CaCuSi2 in Cmcm by DFT (r2SCAN) => mean interband ε2 from 800 to 2500 nm 14
HfNbNiGe2 in No. 12 by DFT (r2SCAN) => mean interband ε2 from 800 to 2500 nm 30